Simulation summary

According to HSE, the PtRb2H6(110) surface (Fm-3m, cubic) (6.0 Å thin film) has an ionization potential of 6.04 eV.
At the r²SCAN+D3(BJ) level, a free-standing 2D crystal of ReWSSe3 (Pmn21, orthorhombic) (1-layer) shows an E_form of -0.36 eV/atom.
At the MACE-MPA-0 (machine-learned potential) level, NbCaO4 (P-1, triclinic) shows a bulk modulus B of 83 GPa.
According to HSE06+D3, AlPS4 (C2/m, monoclinic) has a mean interlayer distance of 6.329 angstrom.
According to DFT-LDA, the AgSbSe(010) surface (Pnma, orthorhombic) (6.4 Å thin film) (remark: doubtful: it includes the strain energy of another functional's geometry) has a surface energy per unit area of 0.34 J/m².
According to r²SCAN, the Sn_Cu (q = 0) defect in SnCuPd (I4/mmm, tetragonal) (30-atom cell, chemical potentials of the pure elements) has a ΔE_f of 0.32 eV.
At the r²SCAN level, Ag substituting for Mg in MgYCu (C2/m) (1 in 12) shows an energy of substitution of -0.15 eV.
At the GGA-PBEsol level, Lu substituting for Cr (14-fold site) in Cr (Pm-3n) (12.5% Lu) shows a DOS within ~0.4 eV of E_F of 1.128 states/eV per atom.
At the GGA-PBEsol level, Sn4Cu4Pd7Ni (P-43m, cubic) shows a computed band gap of 0.00 eV.
According to r²SCAN, a free-standing 2D crystal of CuSn3O4 has an a-axis length of 3.903 angstrom, a unit cell dimension b of 7.292 angstrom and a separation of the outermost nuclei along the surface normal of 2.409 angstrom.
At the MS-B86bl level, SbTe5 (P2/m) shows a DOS within ~0.4 eV of E_F of 0.438 states/eV per atom.
At the HSE level, the CuTiB(001) surface (Cmcm, orthorhombic) (7.5 Å thin film) shows a DOS within ~0.2 eV of E_F of 0.401 states/eV per atom.
According to SOGGA, the S_O defect in Sn3La5O (Fmmm, orthorhombic) (1 of 4 replaced) (remark: doubtful: it includes the strain energy of another functional's geometry) has an energy of substitution of 3.00 eV.
At the r²SCAN+rVV10 level, a free-standing 2D crystal of Cr2Ta2O11 (R-3m, rhombohedral) (thickness of 2 layers) shows an effective mass of electrons of 0.81 mₑ.
According to PET-OMat-S (machine-learned potential), Pt2La2Si3Ge (Amm2, orthorhombic) has an E_form of -1.05 eV/atom.
At the vdW-DF2 level, Pt3Fe (P63/mmc, hexagonal) shows a DOS within ~0.4 eV of E_F of 1.106 states/eV per atom and a maximum local spin moment of 3.021 μB. When Pt3Fe (Pm-3m) is measured, the ordered moment is 3.3 μB (for Fe).